DFT results

Si-Si oxidation in the Si(OH)3-SiH3 silicon cluster model by Cl2(aq), oxidation by a one-step mechanism, 1 mol dm⁻³ etchant, 3 explicit water molecules added by ωB97M-V/SMD//B3LYP-D4 (remark: this method missed its lab check; the change with temperature is unreliable) -> Gibbs energy barrier at 80 °C (largest rise from the reactants or any minimum reached first) 95.6 kJ/mol, log10 of the Eyring rate per bond in s⁻¹ (80 °C, 1 mol/L of etchant) -1.3
peracetic acid-mediated oxidation of the Ge–H bond of Ge(SiH3)2(OH)-H (a molecular model of SiGe) in water, oxidation by a one-step mechanism, 1 mol dm⁻³ etchant, 3 explicit water molecules added by ωB97M-V/SMD//B3LYP-D4 (remark: this method missed its lab check; the change with temperature is unreliable; B3LYP-D4 and ωB97M-V disagree, so the saddle may be misplaced; probably too high, as this functional overestimates saddles with a long O-O bond; ωB97M-V's barriers for Ge and SiGe are far above those from measured etch rates) -> Gibbs energy barrier at 80 °C (largest rise from the reactants or any minimum reached first) 136.3 kJ/mol, log10 of the Eyring rate per bond in s⁻¹ (80 °C, 1 mol/L of etchant) -7.3
aqueous cleavage of the Si-O bond of Si(OH)3-OAs(OH)2 (a cluster model of arsenic-doped oxide) by acid hydrolysis with H3O⁺, microsolvated by 3 extra waters, 1 mol/L etchant, associative route by ωB97M-V/SMD//B3LYP-D4 (remark: this method missed its lab check; the change with temperature is unreliable; probably too high, as the hydronium must stay beside the bond) -> Gibbs energy barrier at 80 °C (largest rise from the reactants or any minimum reached first) 90.1 kJ/mol, log10 of the Eyring rate per bond in s⁻¹ (80 °C, 1 mol/L of etchant) -0.5, Gibbs energy barrier at 160 °C (largest rise from the reactants or any minimum reached first) 107.5 kJ/mol, log10 of the Eyring rate per bond in s⁻¹ (160 °C, 1 mol/L of etchant) 0.0
aqueous reaction SiF3-NHSi(OH)3 + HF2⁻ (Si–N scission, SiN_x cluster model), microsolvated by 3 extra waters, 1 mol/L etchant, associative route by ωB97M-V/SMD//B3LYP-D4 (remark: this method missed its lab check; the change with temperature is unreliable; ωB97M-V's Si-N barriers are far below those from measured etch rates) -> Gibbs energy barrier at 80 °C (largest rise from the reactants or any minimum reached first) 30.6 kJ/mol, log10 of the Eyring rate per bond in s⁻¹ (80 °C, 1 mol/L of etchant) 8.3
aqueous cleavage of the Si-N bond of Si(SiH3)2(NH2)-NHSiH3 (a cluster model of silicon-rich nitride) by acid hydrolysis with H3O⁺, microsolvated by 3 extra waters, 1 mol/L etchant, associative route by ωB97M-V/SMD//B3LYP-D4 (remark: this method missed its lab check; the change with temperature is unreliable; ωB97M-V's Si-N barriers are far below those from measured etch rates) -> Gibbs energy barrier at 80 °C (largest rise from the reactants or any minimum reached first) 35.4 kJ/mol, log10 of the Eyring rate per bond in s⁻¹ (80 °C, 1 mol/L of etchant) 7.6, Gibbs energy barrier at 160 °C (largest rise from the reactants or any minimum reached first) 52.5 kJ/mol, log10 of the Eyring rate per bond in s⁻¹ (160 °C, 1 mol/L of etchant) 6.6
aq. HO2⁻ oxidation of Si(SiH3)2(OH)-GeH3 (Si-Ge bond, cluster model for SiGe), with 3 extra water molecules treated explicitly, 1 mol L⁻¹ etchant, oxidation via a multistep mechanism by ωB97M-V/SMD//B3LYP-D4 (remark: this method missed its lab check; the change with temperature is unreliable; ωB97M-V's barriers for Ge and SiGe are far above those from measured etch rates) -> Gibbs energy barrier at 80 °C (largest rise from the reactants or any minimum reached first) 30.5 kJ/mol, log10 of the Eyring rate per bond in s⁻¹ (80 °C, 1 mol/L of etchant) 8.4
the aqueous cleavage of the In-O bond of In(OH)2(H2O)-OGa(OH)2(H2O) (a cluster model of an oxide of In, Ga, Zn or Sn, such as IGZO or ITO) by HF with H3O⁺, 3 further explicit waters, etchant at 1 mol/L, its parts already together, a path on which the metal first binds the new group by ωB97M-V/SMD//B3LYP-D4 (remark: this method missed its lab check; the change with temperature is unreliable; the metal has fewer neighbors than in many solids, so may react far more easily than its film; the metal may hold too few waters; ωB97M-V's barriers on metals are below measured ones; forms with a further bridge, which can be much lower, were left out) -> Gibbs energy barrier at 80 °C (largest rise from the reactants or any minimum reached first) 57.8 kJ/mol, log10 of the Eyring rate per bond in s⁻¹ (80 °C, 1 mol/L of preassociated etchant) 4.3
Si–N bond cleavage in Si(NHSiH3)3-NH2 (a silicon nitride cluster model) by OH⁻ with N(CH3)4⁺ in aqueous solution, 3 additional explicit water molecules, 1 M preassociated etchant, associative pathway by ωB97M-V/SMD//B3LYP-D4 (remark: this method missed its lab check; the change with temperature is unreliable; ωB97M-V's Si-N barriers are far below those from measured etch rates) -> Gibbs energy barrier at 80 °C (largest rise from the reactants or any minimum reached first) 61.2 kJ/mol, log10 of the Eyring rate per bond in s⁻¹ (80 °C, 1 mol/L of preassociated etchant) 3.8
aqueous Si-O scission with OH⁻ as the etching species (Si(OH)2F-OSi(OH)3 cluster for SiO2), microsolvated by 6 extra waters, 1 mol/L etchant, associative route by ωB97M-V/SMD//B3LYP-D4 (remark: this method missed its lab check; the change with temperature is unreliable) -> Gibbs energy barrier at 80 °C (largest rise from the reactants or any minimum reached first) 43.2 kJ/mol, log10 of the Eyring rate per bond in s⁻¹ (80 °C, 1 mol/L of etchant) 6.5
aqueous cleavage of the Zn-O bond of Zn(OH)(H2O)2-OIn(OH)2(H2O) (a cluster model of an oxide of In, Ga, Zn or Sn, such as IGZO or ITO) by H2O2 (keeping its O-O bond), 3 extra explicit H2O, [etchant] = 1 M, incoming ligand coordinates to the metal first by ωB97M-V/SMD//B3LYP-D4 (remark: this method missed its lab check; the change with temperature is unreliable; the metal has fewer neighbors than in many solids, so may react far more easily than its film; the metal may hold too few waters; ωB97M-V's barriers on metals are below measured ones; forms with a further bridge, which can be much lower, were left out) -> Gibbs energy barrier at 80 °C (largest rise from the reactants or any minimum reached first) 38.2 kJ/mol, log10 of the Eyring rate per bond in s⁻¹ (80 °C, 1 mol/L of etchant) 7.2
Si–O bond scission in aqueous Si(OH)2F-OSi(OH)3, a molecular model of SiO2, by H2O with the aid of NH3, microsolvated by 3 extra waters, 1 mol/L etchant, associative route by ωB97M-V/SMD//B3LYP-D4 (remark: this method missed its lab check; the change with temperature is unreliable) -> Gibbs energy barrier at 80 °C (largest rise from the reactants or any minimum reached first) 52.3 kJ/mol, log10 of the Eyring rate per bond in s⁻¹ (80 °C, 1 mol/L of etchant) 5.1
the aqueous cleavage of the Ge-Si bond of Ge(SiH3)(OH)2-SiH3 (a cluster model of SiGe) by HF2⁻, 3 further explicit waters, etchant at 1 mol/L, associative path by ωB97M-V/SMD//B3LYP-D4 (remark: this method missed its lab check; the change with temperature is unreliable; ωB97M-V's barriers for Ge and SiGe are far above those from measured etch rates) -> Gibbs energy barrier at 80 °C (largest rise from the reactants or any minimum reached first) 143.1 kJ/mol, log10 of the Eyring rate per bond in s⁻¹ (80 °C, 1 mol/L of etchant) -8.3
cleavage of the Si–N bond of the silicon nitride cluster model Si(NHSiH3)F2-NHSiH3 by HF in aqueous solution, microsolvated by 3 extra waters, 1 mol/L etchant, associative route by ωB97M-V/SMD//B3LYP-D4 (remark: this method missed its lab check; the change with temperature is unreliable; ωB97M-V's Si-N barriers are far below those from measured etch rates) -> Gibbs energy barrier at 80 °C (largest rise from the reactants or any minimum reached first) 50.6 kJ/mol, log10 of the Eyring rate per bond in s⁻¹ (80 °C, 1 mol/L of etchant) 5.4
aqueous cleavage of the Sn-O bond of Sn(CH3)(OH)2-OSn(OH)2CH3 (a cluster model of a tin-oxo resist) by oxalic acid, 3 extra explicit H2O, [etchant] = 1 M, incoming ligand coordinates to the metal first by ωB97M-V/SMD//B3LYP-D4 (remark: this method missed its lab check; the change with temperature is unreliable; the metal has fewer neighbors than in many solids, so may react far more easily than its film; the metal may hold too few waters; ωB97M-V's barriers on metals are below measured ones; forms with a further bridge, which can be much lower, were left out) -> Gibbs energy barrier at 80 °C (largest rise from the reactants or any minimum reached first) 33.1 kJ/mol, log10 of the Eyring rate per bond in s⁻¹ (80 °C, 1 mol/L of etchant) 8.0
SiF3–OSi(OH)F2 + H3O⁺(aq) (Si–O acid hydrolysis, SiO2 cluster model), microsolvated by 3 extra waters, 1 mol/L etchant, associative route by ωB97M-V/SMD//B3LYP-D4 (remark: this method missed its lab check; the change with temperature is unreliable; probably too high, as the hydronium must stay beside the bond) -> Gibbs energy barrier at 80 °C (largest rise from the reactants or any minimum reached first) 83.0 kJ/mol, log10 of the Eyring rate per bond in s⁻¹ (80 °C, 1 mol/L of etchant) 0.6, Gibbs energy barrier at 160 °C (largest rise from the reactants or any minimum reached first) 99.7 kJ/mol, log10 of the Eyring rate per bond in s⁻¹ (160 °C, 1 mol/L of etchant) 0.9
aqueous-phase rupture of the Si–O linkage in SiF3-OSiH3, a cluster mimicking SiO2, by OH⁻ in the presence of N(CH3)4⁺, 3 additional explicit water molecules, 1 M preassociated etchant, associative pathway by ωB97M-V/SMD//B3LYP-D4 (remark: this method missed its lab check; the change with temperature is unreliable) -> Gibbs energy barrier at 80 °C (largest rise from the reactants or any minimum reached first) 74.2 kJ/mol, log10 of the Eyring rate per bond in s⁻¹ (80 °C, 1 mol/L of preassociated etchant) 1.9